compound & space group & case & method & remark & result \\
\hline
orthorhombic Sr4Zn3Si & Pmm2 & - & DFT (r2SCAN) & - & lattice parameter a 4.405 Å; unit-cell parameter b 4.675 Å; c-axis lattice parameter 11.91 Å \\
(110)-oriented tetragonal MgW4Ir5 surface & P4/mmm & d_slab = 7.9 Å & HISS & - & theoretical electronic band gap 0.00 eV \\
hexagonal BaAu3Ga2 & P6/mmm & neutral missing Au atom (VAu), supercell of 36 atoms & r²SCAN+SOC & - & N(E) within ~0.4 eV of E_F 0.426 states/eV per atom \\
(11-20)-oriented alpha-Zr2N2S surface & - & d_slab = 5.4 Å & HSE03 & - & E_vac − E_VBM 4.44 eV \\
monoclinic RhSbSe4 & C2/m & 2D slab, 4-layer-thick film & rVV10 & - & theoretical electronic band gap 0.28 eV \\
(101)-oriented tetragonal Ti4CoAg surface & P4/mmm & d_slab = 11.3 Å & r²SCAN+rVV10 & doubtful: it includes the strain energy of another functional's geometry & surface energy σ 2.49 J/m² \\
(100)-oriented tetragonal Nb6WRh surface & I4/mmm & d_slab = 6.8 Å & PET-OMAD-S (machine-learned potential) & - & surface energy σ 2.33 J/m² \\
B2 NiAl & Pm-3m & Ag substituting for Al, 1 in 16 & DFT (LDA) & - & N(E) within ~0.4 eV of E_F 0.445 states/eV per atom \\
LaAlB2O6 & R-3 & - & r²SCAN+D4 & - & E_form -3.19 eV/atom \\
monoclinic Hf2ZrV2Se10 & C2/m & 2D slab, 2-layer-thick film & rVV10 & - & cleavage energy E_cl 0.44 J/m² \\
Cr2AlC MAX phase & - & Ta substitutional on Cr (TaCr), 1 in every 16 substituted & DFT-PBEsol & doubtful: the cells may be in different spin or electronic states, so their differences needn't come from the stated change & energy of substitution -0.07 eV \\
(010)-oriented monoclinic CdHg4ZnS6 surface & Cm & d_slab = 6.1 Å & hybrid DFT (HSE06) & - & electron affinity 4.15 eV \\
tetragonal CdGeN2 & I-42d & Ag substitutional on Cd (AgCd), Ag doping level: 25% & PBEsol+D3 & - & theoretical largest eigenvalue gap in the neighborhood of the Fermi level 0.426 eV; theoretical E_LUMO − E_HOMO 0.000 eV \\
rhombohedral Cu2IrBr6 & R-3 & - & rVV10 & - & N(E) within ~0.4 eV of E_F 0.807 states/eV per atom; spin polarization P close to the Fermi level -30.76 %; maximum spin magnetic moment on a single atom 0.248 μ_B \\
(110)-oriented tetragonal Co4ZnAl5 surface & P4/mmm & d_slab = 4.0 Å & BEEF-vdW & - & work function 4.86 eV \\
Na7PbLi8S8 & Cm & far pair & r²SCAN+rVV10 & - & theoretical largest eigenvalue gap in the neighborhood of the Fermi level 2.051 eV; theoretical E_LUMO − E_HOMO 0.767 eV \\
(010)-oriented orthorhombic Y2NiGe6 surface & Amm2 & d_slab = 4.0 Å & r²SCAN+SOC & - & work function 4.53 eV \\
Zr2Ti3V3N4 & Pm & S substituting for N (next to 2 Ti and 4 V), 1 in 8 & vdW-DF3-opt1 & - & N(E) within ~0.4 eV of E_F 0.693 states/eV per atom \\
(010)-oriented monoclinic Ag2GeTe3 surface & Cc & d_slab = 20.0 Å & SevenNet-0 (machine-learned potential) & - & surface energy σ 0.20 J/m² \\
trigonal TiTa2Mo6 & P-31m & - & DFT (r2SCAN) & - & lattice parameter a 7.725 Å; c-axis lattice parameter 2.808 Å; density ρ 11.28 g/cm3; mean nearest-neighbour (NN) spacing 2.719 Å; closest atom–atom distance 2.703 Å \\
(010)-oriented monoclinic SiGe2N4 surface & P2_1/m & d_slab = 6.0 Å & DFT (r2SCAN) & - & mean nearest-neighbour (NN) spacing 1.719 Å; film thickness t from the outermost nuclear positions 5.046 Å; closest atom–atom distance 1.616 Å \\
monoclinic BaZrWN4 & P2_1/m & neutral W-on-Zr antisite (WZr), supercell of 28 atoms & MS-PBEl & - & theoretical largest eigenvalue gap in the neighborhood of the Fermi level 1.444 eV; theoretical E_LUMO − E_HOMO 0.507 eV \\
orthorhombic ordered Ga0.375Al0.625P & Amm2 & As substitutional on P (AsP) (site 5 of 6), 1 in every 16 substituted & DFT (LDA) & - & theoretical largest eigenvalue gap in the neighborhood of the Fermi level 1.377 eV; theoretical E_LUMO − E_HOMO 1.377 eV \\
Ga6Al4P8SbAs & Pm & - & DFT-PBEsol & - & E_form -0.40 eV/atom \\
tetragonal ordered ScPt5Sb0.5As0.5 & I4/mmm & - & hybrid DFT (HSE06) & doubtful: it includes the strain energy of another functional's geometry & E_form -0.94 eV/atom \\
orthorhombic Ag2GeS2Se & Cmc2_1 & - & WC & - & reciprocal of the direction-averaged inverse hole effective mass 0.812 m_e \\
trigonal Hf2CrN3 & P-3m1 & Mn substitutional on Cr (MnCr), 1 in every 8 substituted & DFT-PBEsol & - & N(E) within ~0.4 eV of E_F 0.286 states/eV per atom; spin polarization P close to the Fermi level -31.85 %; net spin magnetic moment per cell 14.27 μ_B; maximum spin magnetic moment on a single atom 1.845 μ_B \\
cubic NdPd3S4 & Pm-3n & - & hybrid DFT (HSE06) & - & maximum spin magnetic moment on a single atom 2.998 μ_B \\
monoclinic Ag3PtF7 & Cm & - & DFT-PBEsol & - & lattice parameter a 8.628 Å; unit-cell parameter b 7.256 Å; c-axis lattice parameter 5.976 Å \\
Hf2Pt12AlGa & I4/mmm & - & DFT-PBEsol & - & N(E) within ~0.4 eV of E_F 0.474 states/eV per atom; modulus of rigidity (Hill average) 97.35 GPa; E_Hill 258.7 GPa; highest Gamma-point phonon wavenumber of the calculated cell 230.8 1/cm; energy of mixing ΔE_mix (reference states: HfPt6Ga and HfPt6Al, both in space group P4/mmm) 0.592 meV per atom; Voigt-Reuss-Hill Poisson ratio ν_VRH 0.329 \\
(10-11)-oriented hexagonal Be2Zr surface & P6/mmm & d_slab = 9.2 Å & HISS & - & theoretical electronic band gap 0.00 eV \\
Ba3RuN3 & P63/m & neutral Ru vacancy, 28-atom cell & hybrid DFT (HSE06) & - & N(E) within ~0.4 eV of E_F 0.526 states/eV per atom \\